hydroxylated (101) face of α-cristobalite SiO2 with 4.9 OH nm⁻² present as single silanols, band of the Si-O stretch of OH bonded to Si (mixed with the motion of the slab's own bonds; the higher in wavenumber of 2 such; 2 modes per cell) at the reacting site after the step O-SiMe3* + SiH2Cl2 → O-SiH2Cl* + SiMe3Cl (earlier: SiMe3(NMe2) binds at O-H and loses NMe2 as HNMe2), cell area 1.6 nm² by PBEsol (remark: not checked against measurements; the product may have lower forms; rough, from few k-points) => infrared band strength per cell, summed over the two in-plane axes 67 km/mol